Simulation summary

formula, space group, functional, result
Sc2MnGeC, P4/mmm, DFT (r2SCAN), average Bader charge of Sc 1.61 e; average Bader charge of Mn 0.61 e; average Bader charge of Ge -1.75 e; average Bader charge of C -2.09 e
C13H9N3O, Cc, r2SCAN+rVV10, Bader volume averaged over C sites 10.3 Å3; Bader volume averaged over H sites 5.6 Å3; Bader volume averaged over O sites 17.2 Å3; Bader volume averaged over N sites 16.6 Å3
Ca2LaInO, P4/mmm, DFT (r2SCAN), Vzz(O) -1.34 ×10²¹ V/m²; ηQ(O) 0.00; magnitude of CQ(O) 0.831 MHz; highest nuclear quadrupole resonance frequency of oxygen 0.249 MHz
Ga3Al, Imm2, DFT (r2SCAN), R(450 nm) 96 %; R(550 nm) 96 %; R(633 nm) 96 %; R(650 nm) 96 %
Hf2CuGe2, C2/m, DFT (r2SCAN), average Bader charge of Hf 1.41 e; average Bader charge of Cu -0.54 e; average Bader charge of Ge -1.14 e
zinc blende aluminium phosphide, F-43m, DFT (r2SCAN), me* 0.34 mₑ
C3H5NO3, P21/c, r2SCAN+rVV10, ratio of bulk to shear moduli (K/G) 1.79; longitudinal sound velocity 4.60 km/s; transverse sound velocity 2.60 km/s; average sound velocity 2.89 km/s; Debye temperature TD 423 K; minimal lattice thermal conductivity (k_min) 1.3 W/mK
K2BaAcF8, I-4m2, DFT (r2SCAN), ρ × λ (worst axis) 105 ×10⁻¹⁶ Ω m²; transport spin polarization -100 %